Simulation summary

1. Ti2ZrMoS8 in P2/m, uniaxial ε_[100] = -2.25%, ε_⊥ = 0: rVV10 density of states within about 0.4 eV of the Fermi level 0.418 states/eV per atom, spin polarisation near the Fermi level 4.23 %, largest spin moment on one atom 0.400 μB, energy relative to the unstrained cell 4.297 meV/atom, uniaxial stress, positive in tension -3.074 GPa
2. Sc4NiPt3Cu4Sn4 in P-43m, +3% biaxial strain in the (001) plane: WC density of states within about 0.4 eV of the Fermi level 0.361 states/eV per atom
3. Lu4Sc2CoO12 in P1: r²SCAN+rVV10 density of states within about 0.4 eV of the Fermi level 0.400 states/eV per atom, spin polarisation near the Fermi level -47.93 %, largest spin moment on one atom 1.615 μB
4. Ba3Sr3Ir3Al2Ga in Cm: r²SCAN+D3(BJ)-ATM+SOC density of states within about 0.4 eV of the Fermi level 0.764 states/eV per atom
5. covellite CuS in P63/mmc: AM05 density of states within about 0.4 eV of the Fermi level 0.331 states/eV per atom
6. NbRu2 in P63/mmc: BEEF-vdW density of states within about 0.4 eV of the Fermi level 1.065 states/eV per atom
7. FePtPdNi in Pmm2, (100) in-plane biaxial strain of -1.2%: PBEsol density of states within about 0.4 eV of the Fermi level 0.940 states/eV per atom, spin polarisation near the Fermi level -56.29 %, largest spin moment on one atom 3.195 μB, energy relative to the unstrained cell 3.753 meV/atom, mean in-plane stress, positive in tension -3.613 GPa
8. Cu4ZnCdAl2Te8 in Amm2, -1% biaxial strain in the (001) plane: PBEsol density of states within about 0.4 eV of the Fermi level 0.426 states/eV per atom, energy relative to the unstrained cell 0.590 meV/atom, mean in-plane stress, positive in tension -0.472 GPa